Computed values

Compound & System & Theory & Result \\
\hline
[Mg(HO$_{2}$)(OH)(H$_{2}$O)$_{3}$] dissolved in water & trigonal bipyramidal, singlet, ligand bound by 1 O, protonated at O; ligand, in any protonation state: peroxide & ωB97M-V/SMD//B3LYP-D4 with no outer waters & intrinsic atomic orbital charge on Mg 1.66 e; intrinsic atomic orbital charge on the HO2 ligand -0.85 e; mean intrinsic atomic orbital charge per water ligand 0.03 e; intrinsic atomic orbital charge on the hydroxide ligand -0.90 e; intrinsic atomic orbital charge on the most positive H 0.436 e \\
aqueous-phase [Mg(C$_{6}$H$_{5}$O$_{7}$)(H$_{2}$O)$_{3}$]− & octahedral, singlet, ligand bound by 1 alcohol OH and 2 carboxyl O, protonated at coordinated alcohol O; ligand, in any protonation state: citrate & ωB97M-V/SMD//B3LYP-D4 with no outer waters & intrinsic atomic orbital charge on Mg 1.65 e; intrinsic atomic orbital charge on the citrate ligand -2.80 e; mean intrinsic atomic orbital charge per water ligand 0.05 e; intrinsic atomic orbital charge on the most positive H 0.435 e \\
[Mg(NH$_{2}$OH)(H$_{2}$O)$_{5}$]2+ (solvent: water) & octahedral, singlet, ligand bound by 1 O on N, protonated at amine N; ligand, in any protonation state: hydroxylamine & ωB97M-V/SMD//B3LYP-D4 with no outer waters & intrinsic atomic orbital charge on Mg 1.66 e; intrinsic atomic orbital charge on the NH2OH ligand 0.05 e; mean intrinsic atomic orbital charge per water ligand 0.06 e; intrinsic atomic orbital charge on the most positive H 0.437 e \\